DFT results

Compound; Space group; Functional; Result
beta-Mo3Gd2O12; P-421m; r2SCAN, for one domain at 0 K; absolute c-axis piezoelectric strain coefficient d33 0.0 pC/N
NiTbSb2; P4/nmm; r²SCAN; "ρ_calc 8.60 g/cm³; decomposition energy ΔEd (compound minus competing phases) 58 meV/atom; N(EF) 0.55 per eV per atom"
Sn4Co3; C2/m; r²SCAN; "Ep,mid/Ep,max of the three principal plasma energies 0.68; solar-weighted absorptance of a planar surface 45 %; light transmittance τv of a layer of thickness 200 nm under daylight illumination 0.00 %; quasi-static Q_LSPR (−ε1/ε2) at 555 nm 0.00; reflectivity R(λ = 555 nm) 49 %; reflectance difference between polarizations at 555 nm 6 points"
β-InSe; P63/mmc; HSE06+D3; mean atomic volume 28.3 Å^3/atom